Computed values

## gallium nitride, defect pair of calcium incorporated on the gallium sublattice and iron incorporated on the gallium sublattice, ground-state structure at each charge state q
HSEsol results
remark: not checked against measurements
ε(−/0) − E$_v$: 0.82 eV
dε(0/-1)/dP, referenced to the VBM: 10 meV/GPa
pressure derivative of the (0/-1) level depth below the conduction-band minimum: 27 meV/GPa

## molybdenum mononitride (space group Pnma), carbon hopping between interstitial positions, ground state C on a N site with that N atom ejected, highest saddle for diffusion in the (100) plane, C coordinated by 2 N
DFT (r2SCAN) results
vibrational quantum of C for the lower of two modes orthogonal to the reaction coordinate (rigid host): 78 meV
upper local-mode energy ħω_⊥ of carbon transverse to the path (frozen host): 105 meV